Calculated properties

1. Ni3Sn [#139], biaxially strained by -3% in the (110) plane, cell otherwise fixed: PET-MAD-S 1.6 (machine-learned potential) lowest q = 0 optical phonon frequency ν_opt (minus sign if imaginary) 176.1 cm-1
2. MgPt2Ni [#65], shear strain of +4.5% between the [010] and [100] directions: r2SCAN lowest q = 0 optical phonon frequency ν_opt (minus sign if imaginary) 64.97 cm-1